DFT results

Q: What does DFT-r2SCAN give for D023 Ag3Mg?
A: The resistivity times mean free path along worst axis is 16.0 ×10⁻¹⁶ Ω m².

Task: estimate the DFT-r2SCAN result for SnGaAu (space group Cmc2_1).
Answer: states at Fermi level with spin-orbit coupling 0.29 per eV per atom